Cl8Li3Mn2 (P2/c) by r²SCAN+U+rVV10 -> bulk modulus K 22 GPa
wurtzite-derived cadmium germanium nitride by r²SCAN+rVV10 -> bulk modulus K 167 GPa
bismuth arsenate (I4_1/a) by DFT (r2SCAN) -> bulk modulus K 143 GPa
Ba2As (I4/mmm) by r²SCAN+rVV10 -> bulk modulus K 29 GPa
Ca2In2S5 (P-3m1) by r²SCAN+rVV10 -> bulk modulus K 43 GPa
CrGa2 (P4/mmm) by DFT (r2SCAN) -> bulk modulus K 73 GPa
Zr2GeN (P63/mmc) by DFT (r2SCAN) -> bulk modulus K 166 GPa
In2Sc3Te6 (C2/m) by r²SCAN+rVV10 -> bulk modulus K 36 GPa
Fe2Al2Sb2O9 (Pbam) by r²SCAN+U -> bulk modulus K 105 GPa
Zn2Sn2Sb3P (C2) by DFT (r2SCAN) -> bulk modulus K 53 GPa
potassium cyanamide (C2/m) by r²SCAN+rVV10 -> bulk modulus K 37 GPa
nickel antimony sulfide (P2_13) by DFT (r2SCAN) -> bulk modulus K 102 GPa
B6Nb2Sc (P6/mmm) by DFT (r2SCAN) -> bulk modulus K 265 GPa
F6MnPd (R-3) by DFT (r2SCAN) -> bulk modulus K 42 GPa
As2S6Sn (R3) by r²SCAN+rVV10 -> bulk modulus K 22 GPa
YZr (Pbcm) by DFT (r2SCAN) -> bulk modulus K 54 GPa
Al3CrO8Zn2 (R-3m) by r²SCAN+U -> bulk modulus K 208 GPa
O6Pt3Zn (Cmmm) by DFT (r2SCAN) -> bulk modulus K 221 GPa
AuLaO2 (R-3m) by DFT (r2SCAN) -> bulk modulus K 106 GPa
BiCu4P10 (R3m) by DFT (r2SCAN) -> bulk modulus K 87 GPa
As2Ca (I4_122) by DFT (r2SCAN) -> bulk modulus K 31 GPa
As4Ca10O3 (I4/mmm) by r²SCAN+rVV10 -> bulk modulus K 63 GPa
NiGaW2O8 (Pc) by r²SCAN+U -> bulk modulus K 198 GPa
LaN5Zr4 (I4/m) by DFT (r2SCAN) -> bulk modulus K 220 GPa